Simulation summary

DFT-HSE06 run on GeSi3 (P-4m2), C on Si's site, an ordered alloy, on the 1c site with 4 Si neighbours at a mean 2.36 Å (remark: this method missed its lab check) finished: stable dopant charge state q (the only one) = 0.00 e
DD-RSH-CAM run on α-SnO (P4/nmm), vanadium on the Sn site (remark: this method missed its lab check) finished: stable dopant charge state q (the only one) = 0.00 e